Calculated properties

Q: What does PET-OMAD-S (machine-learned potential) give for the (110) facet of ScPdZnAl (space group #216) (6.8 Å thick layer)?
A: The surface energy σ is 1.3 J/m^2.

Q: What does PBEsol give for a film with its surfaces parallel to the (0001) planes of trisilicon tetranitride (approx. thickness 7 Å, Sb instead of the outermost N)?
A: The electron affinity χ is 3.6 eV.